crystal  symmetry  functional  cell volume per atom [Å³/atom]
LuBi(BO$_{3}$)$_{2}$  R-3, #148  r2SCAN  12.1
SmO(OH)  P21/m  r2SCAN  12.0
YPt$_{8}$  I4/mmm, #139  r2SCAN  16.1
Mg$_{5}$MoRh$_{6}$  Immm, #71  r2SCAN  14.8